Computed values

| compound | case | theory | remark | quadrupole coupling C_Q of ⁷¹Ga [MHz] | field-gradient asymmetry η |
|---|---|---|---|---|---|
| amorphous InGaZnO4 quenched at 3 K/ps | Ga atom (bonded to 4 O; 3.61 Å from the defect) at an O vacancy holding one H (charge +1; as H on metal; the missing O was bonded to 2 In, 1 Ga and 1 Zn; nearest metals In at 2.1 Å, Zn at 2.2 Å, Ga at 2.2 Å, In at 2.8 Å and Ga at 3.3 Å) | DFT-r2SCAN | such values missed their lab check; a learned potential made the glass; includes a lasting rearrangement of the glass | 21.5 | 0.45 |
| amorphous In-Ga oxide (In:Ga = 1:1) | Ga atom (bonded to 4 O at 1.81 to 1.86 Å) (the lower in coupling of 2 such), defect-free, quenched sample 2 | DFT-r2SCAN | such values missed their lab check; a learned potential made the glass | -13.3 | 0.59 |
| In-Ga-Zn oxide (amorphous, 1:3:2 metal atomic ratio) | Ga atom (bonded to 4 O; 3.47 Å from the defect) at an O vacancy holding two H (charge 0; as two H on metals; the missing O was bonded to 2 In, 1 Ga and 1 Zn; nearest metals In at 1.6 Å, Ga at 1.8 Å, Zn at 2.7 Å, In at 3.3 Å and Ga at 3.8 Å) | DFT-r2SCAN | such values missed their lab check; a learned potential made the glass; the structure isn't a minimum in HSE06; includes a lasting rearrangement of the glass; the sign means little, as η is near 1 | -11.2 | 0.92 |
| In-Ga-Zn oxide (amorphous, 3:1:2 metal atomic ratio) | Ga atom (bonded to 4 O at 1.81 to 1.85 Å), defect-free quenched configuration #4 | DFT-r2SCAN | such values missed their lab check; a learned potential made the glass | 9.6 | 0.68 |